Simulation summary

When Sc2AgAuAl2 (space group P3) is calculated with r2SCAN+D3(BJ)-ATM (remark: doubtful), the formation energy referenced to the P-62c phases of ScAuAl and ScAgAl is 1.557 meV/atom.